First-principles data

DFT-PBEsol run on Au5Cu2 [C2/c] finished: density of states N(E) averaged over approximately EF ± 0.4 eV = 0.314 states/eV per atom, Hill shear modulus = 26.24 GPa, isotropic Young's modulus in the Voigt–Reuss–Hill (VRH) scheme = 74.86 GPa, Hill-averaged Poisson ratio = 0.426, speed of sound (longitudinal, polycrystalline) = 3.470 km s⁻¹, S-wave velocity of the polycrystalline material = 1.244 km s⁻¹